r2SCAN meta-GGA gives Re at the Σ19 (116)[1-10] symmetric tilt grain boundary in bcc Mo (substituting for Mo 2.3 Å from the boundary plane, one solute atom per 0.61 nm²) (remark: this method missed its lab check) an E_seg relative to a substitutional site in bulk Mo (negative if bound) of -0.15 eV.